Computed values

Zr3AlN (space group Cmcm, no. 63)
functional: PET-OMat-S (machine-learned potential)
atomic volume: 18 Å³/atom

Pb2CdSTe2(11-20) slab (space group P-3m1, no. 164), 4.3 Å film
functional: LDA
computed Eg (direct): 1.157 eV

BaAu2Ga2 (space group I4/mmm, no. 139), silver replacing gold (Ag_Au), 1 in 10
functional: PBEsol
substitutional energy: 0.8 eV

beta-molybdenum digermanide, tungsten replacing germanium (W_Ge), 1 in 18
functional: SOGGA
average DOS within approximately ±0.4 eV of the Fermi level: 0.370 states/eV per atom

Co3Tl2O8 (space group C2/m, no. 12)
functional: r²SCAN
theoretical density: 8.299 g/cm^3
mean distance to the closest neighbouring atom: 1.918 Å
cell length a: 10.69 Å
b: 5.775 Å
unit-cell edge length c: 4.891 Å
conventional unit-cell parameter β: 108.9 degrees

Au2In(101) slab (space group I4/mcm, no. 140), 6.8 Å film
functional: LDA
vacuum work function: 4.7 eV

Zr4NiGa(101) slab (space group P4/mcc, no. 124), 8.2 Å film
functional: r2SCAN+rVV10
vacuum work function: 3.7 eV

NaSr2O6At (space group Fm-3m)
functional: HSE06
E_form: -1.7 eV per atom